Computed values

compound & space group & system & functional & result \\
\hline
Pb$_{4}$SSe$_{3}$ & P4/mmm, #123 & neutral Se on the Pb site (next to 4 S and 2 Se), 32-atom cell, from the pure elements & MACE-MPA-0 (machine-learned potential) & defect formation enthalpy ΔH$_{f}$ 2.7 eV \\
Cd$_{8}$S$_{7}$Se & R3m, #160 & neutral native Cd interstitial, 48-atom cell & DFT-r2SCAN & displacement d$_{max}$ of the most displaced host atom 0.451 Å \\
Au$_{5}$Ag$_{2}$(001) slab & C2/c, #15 & 3.7 Å film & DFT-PBEsol & work function φ 4.8 eV \\
RbMgBO$_{3}$ & P2$_{1}$3, #198 & neutral vacancy on the Rb sublattice, 24-atom cell & DFT-r2SCAN & calculated widest gap in the density of states around E$_{F}$ 5.296 eV; calculated gap between the highest occupied and lowest unoccupied levels 0.000 eV \\